First-principles data

According to PBE0, a pair made of a missing Ga atom and H at an interstitial site in beta-gallium sesquioxide (remark: v_Ga–H_i can rearrange into a lower defect; v_Ga can rearrange into a lower defect) has a binding energy for v_Ga³⁻ + H_i¹⁺ ⇌ (v_Ga-H_i)²⁻ (positive means attraction) of 2.30 eV. At the PBE0 level, Sn on Hf's site next to interstitial O in monoclinic HfO2 (P21/c) (remark: the host may rearrange around Sn_Hf–O_i(-4)) shows a binding energy for Sn_Hf²⁻ + O_i²⁻ ⇌ (Sn_Hf-O_i)⁴⁻ (positive means attraction) of -0.13 eV. At the DFT-HSE06 level, a pair made of Ge at the Zr position and N at the O position in baddeleyite (zirconium(IV) oxide) (remark: the host may rearrange around Ge_Zr–N_O(+7); Ge_Zr–N_O(+7) may not be converged) shows a binding energy for Ge_Zr¹⁺ + N_O⁵⁺ + h⁺ ⇌ (Ge_Zr-N_O)⁷⁺ (positive means attraction) of 1.65 eV. At the DFT-r2SCAN level, Ge on Si's site next to a vacancy of Si in diamond cubic Si (Fd-3m) shows a binding energy for Ge_Si⁰ + v_Si²⁺ ⇌ (Ge_Si-v_Si)²⁺ (positive means attraction) of 0.23 eV, a binding energy for Ge_Si⁰ + v_Si¹⁺ ⇌ (Ge_Si-v_Si)¹⁺ (positive means attraction) of 0.22 eV, a binding energy for Ge_Si⁰ + v_Si⁰ ⇌ (Ge_Si-v_Si)⁰ (positive means attraction) of 0.21 eV and a binding energy for Ge_Si⁰ + v_Si¹⁻ ⇌ (Ge_Si-v_Si)¹⁻ (positive means attraction) of 0.21 eV. According to PBE0, a pair made of Cl at the O position and Zr at the Al position in alpha-aluminum(III) oxide (remark: Cl_O–Zr_Al(-2) has rearranged away from the named sites; the host may rearrange around Cl_O–Zr_Al(-2); the host may rearrange around Cl_O(-1)) has a binding energy for Cl_O¹⁻ + Zr_Al¹⁻ ⇌ (Cl_O-Zr_Al)²⁻ (positive means attraction) of 1.29 eV. At the DFT-HSE06 level, a pair made of F at the O position and Y at the Ge position in quartz-type germanium(IV) oxide (remark: Y_Ge can rearrange into a lower defect) shows a binding energy for F_O¹⁺ + Y_Ge⁰ ⇌ (F_O-Y_Ge)¹⁺ (positive means attraction) of 1.44 eV, a binding energy for F_O¹⁺ + Y_Ge¹⁻ ⇌ (F_O-Y_Ge)⁰ (positive means attraction) of 1.96 eV and a binding energy for F_O¹⁻ + Y_Ge¹⁻ ⇌ (F_O-Y_Ge)²⁻ (positive means attraction) of 0.20 eV. At the DFT-HSE06 level, a pair made of Al at the Hf position and a missing O atom in ordered Hf0.5Zr0.5O2 (Pc) (chemically ordered alloy) shows a binding energy for Al_Hf⁰ + v_O²⁺ ⇌ (Al_Hf-v_O)²⁺ (positive means attraction) of 0.72 eV, a binding energy for Al_Hf¹⁻ + v_O²⁺ ⇌ (Al_Hf-v_O)¹⁺ (positive means attraction) of 1.24 eV, a binding energy for Al_Hf¹⁻ + v_O¹⁺ ⇌ (Al_Hf-v_O)⁰ (positive means attraction) of 0.81 eV, a binding energy for Al_Hf¹⁻ + v_O⁰ ⇌ (Al_Hf-v_O)¹⁻ (positive means attraction) of 0.36 eV and a binding energy for Al_Hf¹⁻ + v_O²⁻ ⇌ (Al_Hf-v_O)³⁻ (positive means attraction) of -0.24 eV. At the PBE0 level, a pair made of Mg at the In position and a missing In atom in bixbyite diindium trioxide (remark: the host may rearrange around Mg_In–v_In(+1); the host may rearrange around v_In(+1)) shows a binding energy for Mg_In⁰ + v_In¹⁺ ⇌ (Mg_In-v_In)¹⁺ (positive means attraction) of 1.13 eV. At the PBE0 level, a pair made of F at the O position and a missing Si atom in disilicon dinitride oxide (Si2N2O) (Cmc21) (remark: the host may rearrange around F_O–v_Si(0); v_Si can rearrange into a lower defect) shows a binding energy for F_O¹⁺ + v_Si¹⁻ ⇌ (F_O-v_Si)⁰ (positive means attraction) of 3.87 eV. According to DFT-HSE06, a pair made of Sc at the Si position and a missing Si atom in 4H-carborundum (remark: Sc_Si–v_Si(0) can rearrange into a lower defect; the host may rearrange around Sc_Si–v_Si(0); Sc_Si–v_Si can rearrange into a lower defect; v_Si can rearrange into a lower defect) has a binding energy for Sc_Si⁰ + v_Si⁰ ⇌ (Sc_Si-v_Si)⁰ (positive means attraction) of 0.94 eV. At the DFT-HSE06 level, a pair made of P at the Si position and a missing Hf atom in zircon-type hafnium(IV) silicate (remark: P_Si–v_Hf can rearrange into a lower defect) shows a binding energy for neutral pair from neutral constituents (positive means attraction) of 5.67 eV. According to DFT-HSE06, N on O's site next to Si on Ga's site in InGaZnO4 (P2/m) (an ordered alloy) has a binding energy for N_O¹⁺ + Si_Ga¹⁺ ⇌ (N_O-Si_Ga)²⁺ (positive means attraction) of 0.27 eV, a binding energy for N_O⁰ + Si_Ga¹⁺ ⇌ (N_O-Si_Ga)¹⁺ (positive means attraction) of 0.02 eV and a binding energy for N_O¹⁻ + Si_Ga¹⁺ ⇌ (N_O-Si_Ga)⁰ (positive means attraction) of 0.64 eV. According to DFT-HSE06, a pair made of P at a substitutional site and S at a substitutional site in diamond (carbon) has a binding energy for E_F at midgap (positive means attraction) of -1.37 eV, a binding energy for E_F at the CBM (positive means attraction) of 2.19 eV and a binding energy for neutral pair from neutral constituents (positive means attraction) of 0.58 eV. At the DFT-HSE06 level, Mg on Ga's site next to a vacancy of Ga in zinc-blende GaAs (F-43m) (remark: Mg_Ga–v_Ga can rearrange into a lower defect; v_Ga can rearrange into a lower defect) shows a binding energy for E_F at midgap (positive means attraction) of -0.09 eV and a binding energy for E_F at the CBM (positive means attraction) of -0.78 eV. At the DFT-HSE06 level, a pair made of Al at the Ga position and a missing Ga atom in α-gallium mononitride shows a binding energy for Al_Ga⁰ + v_Ga¹⁺ ⇌ (Al_Ga-v_Ga)¹⁺ (positive means attraction) of 0.00 eV, a binding energy for Al_Ga⁰ + v_Ga⁰ ⇌ (Al_Ga-v_Ga)⁰ (positive means attraction) of 0.02 eV, a binding energy for Al_Ga⁰ + v_Ga¹⁻ ⇌ (Al_Ga-v_Ga)¹⁻ (positive means attraction) of 0.05 eV, a binding energy for Al_Ga⁰ + v_Ga²⁻ ⇌ (Al_Ga-v_Ga)²⁻ (positive means attraction) of 0.08 eV and a binding energy for Al_Ga⁰ + v_Ga³⁻ ⇌ (Al_Ga-v_Ga)³⁻ (positive means attraction) of 0.08 eV. According to PBE0, a pair made of Cu at the Zn position and H at an interstitial site in wurtzite zinc monoxide has a binding energy for Cu_Zn⁰ + H_i¹⁺ ⇌ (Cu_Zn-H_i)¹⁺ (positive means attraction) of 0.46 eV.